Calculated properties

antifluorite Mg2Ge in Fm-3m, +2% uniaxial strain along [001], other dimensions held / DFT-r2SCAN / onset of strong absorption (10 per μm) 2.127 eV / reflectance at 589 nm 46.68 % / refractive index at 589 nm 5.284 / extinction coefficient at 589 nm 0.387 / refractive index at 193 nm 0.568 / extinction coefficient at 193 nm 2.204; vs measured: unstrained Mg2Ge (Fm-3m): refractive index 3.9 (at 550 nm, approximate value)
post-perovskite magnesium metagermanate, +1% equibiaxial strain in (100) / DFT-HSE06 / onset of strong absorption (10 per μm) 5.933 eV / reflectance at 589 nm 8.912 % / refractive index at 589 nm 1.851 / extinction coefficient at 589 nm 0.000 / refractive index at 193 nm 2.080 / extinction coefficient at 193 nm 0.217; vs measured: unstrained MgGeO3 (phase not stated): refractive index 1.741 (at 589 nm, least principal value)
AuCl₃ (gold trichloride) in #14, (001)-plane biaxial strain: +2.25%, cell clamped out of plane / HSE06+D3(BJ) / onset of strong absorption (10 per μm) 2.849 eV / reflectance at 589 nm 15.61 % / refractive index at 589 nm 2.307 / extinction coefficient at 589 nm 0.000 / refractive index at 193 nm 0.904 / extinction coefficient at 193 nm 0.155
SbGaO₂Se in #99, -1.5% equibiaxial strain in (001) / DFT-HSE06 / onset of strong absorption (10 per μm) 2.934 eV / reflectance at 589 nm 24.23 % / refractive index at 589 nm 2.938 / extinction coefficient at 589 nm 0.000 / refractive index at 193 nm 2.121 / extinction coefficient at 193 nm 2.061
Pb₂Hf₂ZrO₈ in #12 / MGGAC / onset of strong absorption (10 per μm) 4.324 eV / reflectance at 589 nm 13.52 % / refractive index at 589 nm 2.163 / extinction coefficient at 589 nm 0.000 / refractive index at 193 nm 2.567 / extinction coefficient at 193 nm 1.230
CaPO₃ in #148 / r²SCAN+D3(BJ) / onset of strong absorption (10 per μm) 2.884 eV / reflectance at 589 nm 18.83 % / refractive index at 589 nm 2.533 / extinction coefficient at 589 nm 0.000 / refractive index at 193 nm 2.085 / extinction coefficient at 193 nm 0.558
zinc-blende MgSe in F-43m, -1.5% biaxial strain in the (001) plane / DFT-HSE06 / onset of strong absorption (10 per μm) 4.870 eV / reflectance at 589 nm 13.07 % / refractive index at 589 nm 2.133 / extinction coefficient at 589 nm 0.000 / refractive index at 193 nm 2.984 / extinction coefficient at 193 nm 1.621; vs measured: unstrained MgSe (phase not stated): refractive index 2.44 (at 589 nm)
Ag2HgGeS4 in Pmn21, on the lattice of Ag2HgGeSe4 / mBEEF / onset of strong absorption (10 per μm) 2.021 eV / reflectance at 589 nm 25.12 % / refractive index at 589 nm 2.904 / extinction coefficient at 589 nm 0.523 / refractive index at 193 nm 2.313 / extinction coefficient at 193 nm 1.353
ZnGa₂S₂TeSe in #1 / DFT-PBEsol / onset of strong absorption (10 per μm) 2.316 eV / reflectance at 589 nm 30.98 % / refractive index at 589 nm 3.496 / extinction coefficient at 589 nm 0.216 / refractive index at 193 nm 1.821 / extinction coefficient at 193 nm 2.254
SnSeTe in #24 / DFT-HSE06 / onset of strong absorption (10 per μm) 2.453 eV / reflectance at 589 nm 26.37 % / refractive index at 589 nm 3.111 / extinction coefficient at 589 nm 0.018 / refractive index at 193 nm 1.855 / extinction coefficient at 193 nm 1.873
CuAu-type copper indium sulfide, (001)-plane biaxial strain: +1.6%, cell clamped out of plane / GW (G0W0@HSE06) / onset of strong absorption (10 per μm) 2.231 eV / reflectance at 589 nm 23.75 % / refractive index at 589 nm 2.834 / extinction coefficient at 589 nm 0.411 / refractive index at 193 nm 2.531 / extinction coefficient at 193 nm 1.546; vs measured: unstrained CuInS2 (chalcopyrite, I-42d): refractive index 2.6
CdI3 in C2, +0.8% biaxial strain in the (100) plane / DD-r²SCANH / onset of strong absorption (10 per μm) 3.787 eV / reflectance at 589 nm 13.10 % / refractive index at 589 nm 2.134 / extinction coefficient at 589 nm 0.000 / refractive index at 193 nm 1.800 / extinction coefficient at 193 nm 0.847
CaLa₂PbO₆ in #148 / DFT-PBEsol / onset of strong absorption (10 per μm) 3.192 eV / reflectance at 589 nm 16.49 % / refractive index at 589 nm 2.368 / extinction coefficient at 589 nm 0.000 / refractive index at 193 nm 2.303 / extinction coefficient at 193 nm 1.704
SbN₉ in #148, under 2 GPa / evGW0@r²SCAN / onset of strong absorption (10 per μm) 5.544 eV / reflectance at 589 nm 12.62 % / refractive index at 589 nm 2.102 / extinction coefficient at 589 nm 0.000 / refractive index at 193 nm 3.495 / extinction coefficient at 193 nm 1.621
HfZrSnS₃Se₃ in #8 / rev-vdW-DF2 / onset of strong absorption (10 per μm) 1.316 eV / reflectance at 589 nm 39.45 % / refractive index at 589 nm 3.479 / refractive index at 193 nm 1.736 / extinction coefficient at 193 nm 2.240
Sb₂STe₂ in #10, ε_[010] = -2%, uniaxial / B3PW91 / onset of strong absorption (10 per μm) 1.402 eV / reflectance at 589 nm 60.30 % / refractive index at 589 nm 6.297 / extinction coefficient at 589 nm 3.194 / refractive index at 193 nm 1.038 / extinction coefficient at 193 nm 1.834
KCN (potassium cyanide) in #9 / mTASK / onset of strong absorption (10 per μm) 8.555 eV / reflectance at 589 nm 2.845 % / refractive index at 589 nm 1.406 / extinction coefficient at 589 nm 0.000 / refractive index at 193 nm 1.524 / extinction coefficient at 193 nm 0.000; vs measured: KCN (Fm-3m): refractive index 1.41 (single crystal, at 589 nm, 298 K)
BaF₂ (barium fluoride) in #194, under 12 GPa / DFT-r2SCAN / onset of strong absorption (10 per μm) 8.030 eV / reflectance at 589 nm 6.549 % / refractive index at 589 nm 1.688 / extinction coefficient at 589 nm 0.000 / refractive index at 193 nm 1.854 / extinction coefficient at 193 nm 0.000; vs measured: BaF2 (Fm-3m) at ambient pressure: refractive index 1.46 (at 588 nm)
SrZrTeO₆ in #149, under 6 GPa / DFT-PBEsol / onset of strong absorption (10 per μm) 4.025 eV / reflectance at 589 nm 12.43 % / refractive index at 589 nm 2.089 / extinction coefficient at 589 nm 0.000 / refractive index at 193 nm 2.251 / extinction coefficient at 193 nm 0.668
Cu2ZnSiTe4 in Fmm2 / DFT-PBEsol / onset of strong absorption (10 per μm) 1.237 eV / reflectance at 589 nm 34.49 % / refractive index at 589 nm 3.626 / extinction coefficient at 589 nm 0.861 / refractive index at 193 nm 1.486 / extinction coefficient at 193 nm 2.217
Ba₂CdSe₂F₂ in #115, strained +2.4% in shear between [100] and [001] / Hartree-Fock / onset of strong absorption (10 per μm) 9.713 eV / reflectance at 589 nm 6.857 % / refractive index at 589 nm 1.710 / extinction coefficient at 589 nm 0.000 / refractive index at 193 nm 1.847 / extinction coefficient at 193 nm 0.000
thortveitite (Sc2Si2O7) in C2/m, at 10 GPa / TASK / onset of strong absorption (10 per μm) 6.724 eV / reflectance at 589 nm 7.128 % / refractive index at 589 nm 1.728 / extinction coefficient at 589 nm 0.000 / refractive index at 193 nm 2.120 / extinction coefficient at 193 nm 0.020; vs measured: Sc2Si2O7 (C2/m) at ambient pressure: refractive index 1.785 (at 589 nm, middle principal value)
RaPtCl₆ in #166, (0001)-plane biaxial strain: +1.5%, cell clamped out of plane / SG4 / onset of strong absorption (10 per μm) 2.428 eV / reflectance at 589 nm 20.71 % / refractive index at 589 nm 2.664 / extinction coefficient at 589 nm 0.119 / refractive index at 193 nm 1.804 / extinction coefficient at 193 nm 0.300
double perovskite strontium aluminum tantalate in #225 / HLE17 / onset of strong absorption (10 per μm) 4.543 eV / reflectance at 589 nm 12.53 % / refractive index at 589 nm 2.096 / extinction coefficient at 589 nm 0.000 / refractive index at 193 nm 1.432 / extinction coefficient at 193 nm 0.659